DFT results

| compound | space group | system | theory | remark | result | experiment |
|---|---|---|---|---|---|---|
| Pt5Sn | C2/m, No. 12 | (100) face, film thickness 12.5 Å | HSE06 | - | calculated energy gap 0.0 eV | - |
| Ta2PdNiSi4 | Pm, No. 6 | - | r2SCAN | - | unit-cell edge length a 5.949 Å; lattice constant b 2.953 Å; unit cell dimension c 6.648 Å; ρ 9.092 g cm⁻³; mean nearest-neighbour (NN) spacing 2.453 Å; average nearest-neighbor distance around Pd (CN = 6) 2.501 Å | - |
| LaIrAl2 | R3m, No. 160 | Co dopant on an Ir site (Co_Ir), substituted fraction x = 1/16 | PBEsol | - | substitution energy E_sub 1.3 eV | - |
| RhAu4 | I4/m, No. 87 | (101) face, film thickness 10.2 Å | PBEsol | - | electron work function 5.4 eV | - |
| bismuth oxysulfide | Pnnm, No. 58 | (100) face, film thickness 5.7 Å | LDA | doubtful: it includes the strain energy of another functional's geometry | γ_surf 0.7 J/m² | - |
| Sc2ZrZn | P4/mmm | (110) surface, 6.8 Å film | optB88-vdW | - | electron work function 3.7 eV | - |
| GaF3 | R-3c | (10-10) surface, 5.8 Å film | HSE06 | - | calculated energy gap 6.6 eV | bulk GaF3 (R-3c): band gap 9.8 eV |
| U2O2Te | I4/mmm, No. 139 | (101) face, film thickness 3.7 Å | PBEsol+SOC | doubtful | DOS near E_F (about ±0.2 eV) 1.671 states/eV per atom | - |
| SrSn2Te3 | P-3m1, No. 164 | neutral Sn vacancy (V_Sn), supercell of 24 atoms | r2SCAN | - | average outward breathing displacement of the defect's nearest neighbours 0.090 Å; displacement d_max of the most displaced host atom 0.197 Å | - |
| La2PdCu3Sn4 | C222, No. 21 | Bi dopant on a Sn site (Bi_Sn) (site 2 of 3), substituted fraction x = 1/12 | HSE06 | doubtful: it includes the strain energy of another functional's geometry | substitution energy E_sub 0.2 eV | - |
| TaRh | P2/m, No. 10 | (001) face, film thickness 4.5 Å | TM | - | DOS near E_F (about ±0.2 eV) 1.261 states/eV per atom | - |
| cesium chromium triiodide | Pbcn, No. 60 | Te dopant on an I site (Te_I) (site 1 of 2), substituted fraction x = 1/24 | r2SCAN | - | total spin moment per cell 31 μB; largest atomic spin magnetic moment 3.805 μB | - |
| TiPd4 | I4/m, No. 87 | - | PET-MAD-S 1.6 (machine-learned potential) | - | VRH shear modulus G 57.24 GPa; Hill-averaged Young's modulus 153.5 GPa; single-crystal elastic constant C11 218.2 GPa; single-crystal elastic constant C12 113.7 GPa; single-crystal elastic constant C13 143.1 GPa; single-crystal elastic constant C33 210.3 GPa | - |
| Ti3MoRu2 | P4/mmm, No. 123 | Ag dopant on a Ru site (Ag_Ru), substituted fraction x = 1/8 | PBEsol | - | DOS near E_F (about ±0.4 eV) 0.688 states/eV per atom | - |
| TiSe2O6 | R3, No. 146 | vanadium dopant on a Ti site, substituted fraction x = 1/4 | r2SCAN+D3(BJ) | - | unit-cell edge length a 4.879 Å; mean dopant-site bond length (CN = 6) 1.925 Å; volume change per atom -1.098 % | - |
| Mg3Y2Cu | R-3m, No. 166 | Ag dopant on a Cu site (Ag_Cu), substituted fraction x = 1/4 | r2SCAN | - | substitution energy E_sub -0.5 eV | - |
| Pd13Sn2 | P-1, No. 2 | (001) face, film thickness 15.4 Å | HSE06 | - | DOS near E_F (about ±0.2 eV) 0.518 states/eV per atom | - |
| InAlAsSb | P3m1 | (11-20) surface, 6.5 Å film | HISS+SOC | - | electron affinity 4.3 eV | - |
| TaRhCoZn | I-4m2, No. 119 | (100) face, film thickness 8.0 Å | PBEsol | - | DOS near E_F (about ±0.2 eV) 0.771 states/eV per atom | - |
| La2YSc | Cm, No. 8 | neutral La vacancy (V_La) (site 2 of 2), supercell of 36 atoms | LDA | - | DOS near E_F (about ±0.4 eV) 1.407 states/eV per atom | - |
| Cr2GaN | R3m, No. 160 | - | GAM | doubtful: it includes the strain energy of another functional's geometry | formation energy per atom 0.0 eV per atom | - |
| Sr2Pt3InGe4 | P-4m2 | neutral Pt vacancy (5-fold site), 30-atom cell, from the pure elements | r2SCAN | - | E_f 2.4 eV | - |
| LiScSi2O6 | C2/c | - | r2SCAN+D3(BJ) | - | calculated lowest direct bandgap 5.793 eV | - |
| Ca5MgS6 | C2/m, No. 12 | (010) face, film thickness 5.9 Å | TASK | - | electron affinity 0.8 eV | - |